Simulation summary

At the HSE06 hybrid DFT level, the Be-Fe pair (Be_Ga–Fe_Ga) in monoclinic Ga2O3 (lowest-energy configuration for each charge state) (remark: the supercell may bias an open shell's anisotropy; not checked against measurements) shows an ε(0/-1) − E_VBM at ΔV/V = -1.5% (hydrostatic) of 1.318 eV, an ε(0/-1) − E_VBM at ΔV/V = +1.5% (hydrostatic) of 1.293 eV, a (0/-1) charge transition level above the VBM at -2% biaxial strain in the (001) plane of 1.528 eV, a (0/-1) charge transition level above the VBM at +2% biaxial strain in the (001) plane of 0.989 eV, a defect level E(0/-1) − Ev, uniaxially stressed along [100] to -1% strain of 1.331 eV and a defect level E(0/-1) − Ev, uniaxially stressed along [100] to +1% strain of 1.280 eV.
According to HSE06 hybrid DFT, the Hf-Zn pair (Hf_Al–Zn_Al) in sapphire (Al2O3) (lowest-energy configuration for each charge state) (remark: the supercell may bias an open shell's anisotropy; not checked against measurements) has an ε(+1/0) − E_VBM at ΔV/V = -1.5% (hydrostatic) of 0.434 eV, an ε(+1/0) − E_VBM at ΔV/V = +1.5% (hydrostatic) of 0.401 eV, a (+1/0) charge transition level above the VBM at -2% biaxial strain in the (001) plane of 0.448 eV, a (+1/0) charge transition level above the VBM at +2% biaxial strain in the (001) plane of 0.191 eV, a (+1/0) charge transition level above the VBM at -1% strain under uniaxial stress along [100], most favorable defect orientation of 0.449 eV and a (+1/0) charge transition level above the VBM at +1% strain under uniaxial stress along [100], most favorable defect orientation of 0.399 eV.
At the HSE06 hybrid DFT level, the As-Mg pair (As_Si–Mg_Si) in low quartz (SiO2) (lowest-energy configuration for each charge state) (remark: the supercell may bias an open shell's anisotropy; not checked against measurements) shows an ε(0/-1) − E_VBM at ΔV/V = -1.5% (hydrostatic) of 2.145 eV, an ε(0/-1) − E_VBM at ΔV/V = +1.5% (hydrostatic) of 2.197 eV, a (0/-1) charge transition level above the VBM at -2% biaxial strain in the (001) plane of 2.075 eV, a (0/-1) charge transition level above the VBM at +2% biaxial strain in the (001) plane of 2.268 eV, a (0/-1) charge transition level above the VBM at -1% strain under uniaxial stress along [100], most favorable defect orientation of 2.169 eV and a (0/-1) charge transition level above the VBM at +1% strain under uniaxial stress along [100], most favorable defect orientation of 2.207 eV.
According to HSE06 hybrid DFT, the Sc-vacancy pair (Sc_Mg–V_O) in MgO (lowest-energy configuration for each charge state) (remark: the supercell may bias an open shell's anisotropy; not checked against measurements) has an ε(+1/0) − E_VBM at ΔV/V = -1.5% (hydrostatic) of 5.732 eV, an ε(+1/0) − E_VBM at ΔV/V = +1.5% (hydrostatic) of 5.685 eV, an Ev-referenced +1/0 charge-state transition energy at -2% biaxial strain in the (001) plane, most favourable orientation of 5.636 eV, an Ev-referenced +1/0 charge-state transition energy at +2% biaxial strain in the (001) plane, most favourable orientation of 5.601 eV, a (+1/0) charge transition level above the VBM at -1% strain under uniaxial stress along [110], most favorable defect orientation of 5.671 eV and a (+1/0) charge transition level above the VBM at +1% strain under uniaxial stress along [110], most favorable defect orientation of 5.643 eV.
According to HSE06 hybrid DFT, the Hf-vacancy pair (Hf_La–V_O) in hexagonal La2O3 (lowest-energy configuration for each charge state) (remark: the supercell may bias an open shell's anisotropy; its two charges lie on unlike sites or axes; not checked against measurements) has an ε(+2/+1) − E_VBM at ΔV/V = -1.5% (hydrostatic) of 4.280 eV, an ε(+2/+1) − E_VBM at ΔV/V = +1.5% (hydrostatic) of 4.180 eV, a (+2/+1) charge transition level above the VBM at -2% biaxial strain in the (001) plane of 4.482 eV, a (+2/+1) charge transition level above the VBM at -1% strain under uniaxial stress along [100], most favorable defect orientation of 4.188 eV and a (+2/+1) charge transition level above the VBM at +1% strain under uniaxial stress along [100], most favorable defect orientation of 4.178 eV.
At the HSE06 hybrid DFT level, Ga on As's site in zinc-blende GaAs (F-43m) (in its lowest form at each charge) shows an ε(-1/-2) − E_VBM at ΔV/V = -1.5% (hydrostatic) of 0.745 eV, an ε(-1/-2) − E_VBM at ΔV/V = +1.5% (hydrostatic) of 0.726 eV, an Ev-referenced -1/-2 charge-state transition energy at -2% biaxial strain in the (001) plane, most favourable orientation of 0.736 eV, an Ev-referenced -1/-2 charge-state transition energy at +2% biaxial strain in the (001) plane, most favourable orientation of 0.637 eV, a (-1/-2) charge transition level above the VBM at -1% strain under uniaxial stress along [110], most favorable defect orientation of 0.722 eV and a (-1/-2) charge transition level above the VBM at +1% strain under uniaxial stress along [110], most favorable defect orientation of 0.717 eV.